Computed values

Within r²SCAN, FeRh4Ti3 (C2/m) is found to have a net magnetic moment μ of 0.4 μB/atom. Within r2SCAN+rVV10, Br6K2RhTl (R-3) is found to have a ΔEf of -1.2 eV/atom. Ga3STi5 (P63/mcm) was studied in r²SCAN, where its mean Bader charge on titanium atoms equals 1.19 e, its mean Bader charge on gallium atoms equals -1.51 e and its mean Bader charge on sulfur atoms equals -1.45 e. Within r²SCAN, La2PtCuSn4 (Amm2) is found to have a density of states at the Fermi level of 0.30 per eV per atom.